Relaxed structures from a DFT study of the recoil ejection of Mo from the surface of initially bare Mo(110), then modified (added N: 3.6 per nm²)

They can include metastable forms, forms that only their symmetry keeps from distorting, and reference structures, such as a clean host or a free molecule. Many lattices were held, and may come from another functional. Learned potentials proposed many of the starting structures, and made any amorphous part.

A slab (60 Mo and 3 N atoms), relaxed in r2SCAN with the first 24 atoms held:
63
Lattice="10.4275 0 0 -3.7918 8.0437 0 0 0 24" pbc="T T F"
Mo 1.422 0.67 2
Mo 6.636 0.67 2
Mo -0.948 2.011 2
Mo 4.266 2.011 2
Mo 1.896 3.352 2
Mo 7.11 3.352 2
Mo -0.474 4.692 2
Mo 4.74 4.692 2
Mo -2.844 6.033 2
Mo 2.37 6.033 2
Mo 0 7.373 2
Mo 5.214 7.373 2
Mo 0 0 4.223
Mo 5.214 0 4.223
Mo 2.844 1.341 4.223
Mo 8.058 1.341 4.223
Mo 0.474 2.681 4.223
Mo 5.688 2.681 4.223
Mo -1.896 4.022 4.223
Mo 3.318 4.022 4.223
Mo 0.948 5.363 4.223
Mo 6.162 5.363 4.223
Mo -1.422 6.703 4.223
Mo 3.792 6.703 4.223
Mo 1.429 0.659 6.435
Mo 4.258 2.026 6.434
Mo 7.117 3.34 6.435
Mo -0.482 4.707 6.434
Mo 2.377 6.022 6.435
Mo 5.206 7.389 6.434
Mo 6.627 0.671 6.459
Mo -0.941 2.016 6.459
Mo 1.888 3.352 6.459
Mo 4.746 4.697 6.459
Mo 7.575 6.034 6.459
Mo 0.007 7.378 6.459
Mo 0.478 2.667 8.623
Mo 6.166 5.349 8.622
Mo 1.426 8.03 8.622
Mo 0.005 0.002 8.724
Mo 2.842 1.343 8.717
Mo 8.056 1.34 8.669
Mo 5.693 2.683 8.724
Mo -1.898 4.025 8.717
Mo 3.316 4.022 8.669
Mo 0.953 5.364 8.724
Mo -1.424 6.703 8.669
Mo 3.79 6.706 8.717
Mo 4.313 1.912 10.786
Mo -0.427 4.593 10.786
Mo 5.26 7.274 10.786
Mo 1.395 0.732 10.874
Mo 6.615 0.679 10.89
Mo -0.941 2.028 10.89
Mo 1.875 3.361 10.89
Mo 7.083 3.413 10.874
Mo 4.747 4.709 10.89
Mo 7.563 6.042 10.89
Mo 2.343 6.095 10.874
Mo 0.007 7.39 10.89
N 7.878 1.722 11.971
N 3.138 4.403 11.971
N -1.602 7.084 11.971
